Calculated properties

Task: estimate the r2SCAN shifted to the HSE06 gap result for GaMo4Te4Se4 in #216.
Answer: static refractive index n(0) 3.51, electronic dielectric constant 12.3, index of refraction n for 589 nm light 3.84, threshold energy for direct absorption of 1 per micrometer 1.15 eV, theoretical absorption edge offset above Eg 0.22 eV and threshold energy for direct absorption of 10 per micrometer 1.97 eV

Q: What does DFT-r2SCAN give for Cu2NiSbS4 in I-42m?
A: The mean net atomic charge of Cu from Bader analysis is 0.56 e, the mean net atomic charge of Ni from Bader analysis is 0.62 e, the mean net atomic charge of Sb from Bader analysis is 1.32 e and the mean net atomic charge of S from Bader analysis is -0.77 e.

Q: What does DFT-HSE06 give for the silver tantalum oxide AgTa2O6 in #12?
A: The theoretical band gap is 1.81 eV.

Q: What does DFT-r2SCAN give for CrNiPd4 intermetallic in #12?
A: The worst-axis resistivity scaling figure of merit ρ0 × λ is 15.1 ×10⁻¹⁶ Ω m² and the current spin polarisation P is 18 %.

Task: estimate the DFT-r2SCAN result for Sc4Hf3Zr2 intermetallic in #156.
Answer: atomic volume 23.7 A^3/atom

Task: estimate the r2SCAN+U result for the lead iron neptunium oxide PbFeNpO6 in #163.
Answer: zz component of the Pb electric-field-gradient tensor in its principal axis system -6.74 ×10²¹ V/m², lead electric field gradient (EFG) asymmetry parameter 0.01, zz component of the Fe electric-field-gradient tensor in its principal axis system 1.40 ×10²¹ V/m², iron electric field gradient (EFG) asymmetry parameter 0.02, zz component of the O electric-field-gradient tensor in its principal axis system -3.51 ×10²¹ V/m² and oxygen electric field gradient (EFG) asymmetry parameter 0.43

Task: estimate the r2SCAN+rVV10 result for Mg4TeSe2S in #115.
Answer: shear modulus μ 16.2 GPa, Young modulus 43.9 GPa, ν 0.35, ρ 3.22 g cm⁻³, modulus of hydrostatic compression 49.2 GPa and AU 1.3

Task: estimate the r2SCAN+U result for BaMnAlF7 in C2/c.
Answer: electron effective mass at 11° from the normal to the ab plane 0.55 m_e, effective electron mass in the b direction 0.56 m_e and electron effective mass at 11° from the a axis 0.58 m_e

Task: estimate the DFT-r2SCAN result for Fe3Ru intermetallic in #59.
Answer: D(EF) 0.96 per eV per atom

Task: estimate the r2SCAN+U result for the strontium iron gallium oxide Sr3Fe2GaO9 in #164.
Answer: ε1 at 633 nm 2.6 and imaginary permittivity ε″ at 633 nm 4.2

Q: What does DFT-r2SCAN give for V2MnIr2CuGa2 in #115?
A: The V 3d electron count per atom (filled states) is 3.9, the centroid of the occupied V 3d PDOS (EF = 0) is -2.42 eV, the Mn 3d electron count per atom (filled states) is 5.7, the centroid of the occupied Mn 3d PDOS (EF = 0) is -2.62 eV, the Ir 5d electron count per atom (filled states) is 8.0 and the centroid of the occupied Ir 5d PDOS (EF = 0) is -3.82 eV.

Task: estimate the DFT-r2SCAN result for LaPt2Au10 intermetallic in #69.
Answer: average Bader volume of La 20.7 Å³, average Bader volume of Pt 17.5 Å³ and average Bader volume of Au 19.1 Å³